With r²SCAN, we obtain for rhombohedral Ba₃Co₈Rh₂O₁₇ (#166) a site magnetic moment (max.) of 2.48 μB, a magnetization of 0.14 T, an absolute value of the spin polarization at E_F of 99 % and an energy of the lowest non-ferromagnetic order relative to the ferromagnetic state of -6 meV per magnetic atom.